DFT results

- orthorhombic GeNi (Pnma): PBEsol ρ 8.32 g cm⁻³, ΔE vs. competing phases -36 meV atom⁻¹, density of states at the Fermi level 0.29 per eV per atom
- potassium copper vanadium sulfide KCu2VS4 (Ama2): r2SCAN ρ 3.24 g cm⁻³, ΔE vs. competing phases -4 meV atom⁻¹, cohesion energy 4.11 eV/atom
- LaMgO6SbSr (P21): r2SCAN ρ 6.14 g cm⁻³, cohesion energy 5.57 eV/atom
- BaCu8Mg2O26V6 (Pm): r2SCAN+U ρ 4.46 g cm⁻³, ΔE vs. competing phases 19 meV atom⁻¹
- Li-Pd-Ag compound LiPd2Ag3 (P4/mmm): r2SCAN ρ 9.76 g cm⁻³, ΔE vs. competing phases 35 meV atom⁻¹, cohesion energy 3.22 eV/atom, density of states at the Fermi level 0.29 per eV per atom
- AsScTe4 (Cmc21), spin polarization neglected: rev-vdW-DF2 ρ 5.98 g cm⁻³, density of states at the Fermi level 0.053 per eV per atom
- zirconium copper silicide Zr2CuSi2 (C2/m): r2SCAN ρ 6.14 g cm⁻³, ΔE vs. competing phases 7 meV atom⁻¹, cohesion energy 5.73 eV/atom, density of states at the Fermi level 0.43 per eV per atom
- silver sulfide Ag2S3 (Fdd2): r2SCAN ρ 4.39 g cm⁻³, ΔE vs. competing phases 86 meV atom⁻¹, cohesion energy 2.91 eV/atom